[r²SCAN molecular dynamics] clean rutile TiO₂(110) surface, recoil ejection of Ti from the surface, T = 0 K, cell area A = 1.15 nm², E_recoil = 27.24 eV, outward and ⊥ surface, Ti bound to 5 substrate O atoms, height −1.44 Å relative to the topmost atom, single trajectory: kinetic energy of Ti along the surface normal at t = 5.21 fs = 25.53 eV, kinetic energy of Ti along the surface normal at t = 10.64 fs = 22.76 eV, kinetic energy of Ti along the surface normal at t = 15.49 fs = 19.06 eV, kinetic energy of Ti along the surface normal at t = 22.06 fs = 14.06 eV, kinetic energy of Ti along the surface normal at t = 28.35 fs = 11.08 eV, kinetic energy of Ti along the surface normal at t = 36.95 fs = 8.14 eV